Computed values

[ωB97M-V//ωB97X-D3(BJ)] formation of WO(SiH2ClO)Cl3 from WO2Cl2 and SiH2Cl2 via gas-phase addition (remark: not checked against measurements): ΔGr at 1 bar and 100 °C = 5.6 kJ mol⁻¹, ΔGr at 1 bar and 200 °C = 24.2 kJ mol⁻¹